Crystal	Space group	Case	Functional	Result
LaLuY2O6	Pm	+0.5% uniaxial strain along [100]	r2SCAN meta-GGA	unit-cell parameter a 5.898 Å; cell length b 3.666 Å; c 6.514 Å; crystal density 6.929 g cm⁻³; ⟨dNN⟩ 2.260 Å; minimum first-shell distance around Y 2.173 Å
Zn2Sn2AsBiSb2	C2	-	DFT-LDA	mean density of states in a window of roughly ±0.2 eV centred on EF 0.028 states/eV per atom
W2IrCo	I4/mmm	-	MACE-MPA-0 (machine-learned potential)	shear modulus (VRH average) 156.3 GPa; E_VRH 403.0 GPa; single-crystal elastic constant C11 455.7 GPa; single-crystal elastic constant C12 270.7 GPa; single-crystal elastic constant C13 214.8 GPa; single-crystal elastic constant C33 561.5 GPa
LaIrH6	R-3m	+2.4% biaxial strain in the (11-20) plane, other dimensions held	vdW-DF-cx	calculated bandgap energy 2.34 eV